Calculated properties

[HSE06@PBE] wurtzite SZn (No. 186): computed band gap = 3.5 eV; vs observed: band gap 3.91 eV (2H, 2 K, gap at Gamma)
[PBEsol] Fe3CoPd4Ni4 (Pmm2), -0.8% biaxial strain in the (001) plane: volume = 12 Å³ per atom